MgO in Fm-3m, defect pair of a F-for-O substitution and a Ti-for-Mg substitution (FO–TiMg), charge 0, spin 3/2, about Cs symmetry, nucleus: Mg with 5 O at 2.03 to 2.13 Å, 2.93 Å from the atom with the most spin, mean of 2 alike by HSE06 (remark: the isotropic part lacks core polarization) -> principal ²⁵Mg hyperfine value (smallest in size) -7.37 MHz, principal ²⁵Mg hyperfine value (middle in size) -7.41 MHz, principal ²⁵Mg hyperfine value (largest in size) -9.18 MHz